InAl5SbAs5 (space group P3m1) (at 1 GPa) was studied in hybrid DFT (HSE06), where its lattice constant a equals 4.092 Å, its lattice constant c equals 20.21 Å, its density equals 4.228 g/cm³, its mean distance to the nearest neighbour equals 2.475 Å, its shortest distance from Al to its first shell of neighbours equals 2.444 Å and its longest distance from Al to its first shell of neighbours equals 2.576 Å.
MnAl2TiO6 (space group R3) was studied in hybrid DFT (HSE06) (remark: not the ground state), where its net moment equals 0.50 μB/atom.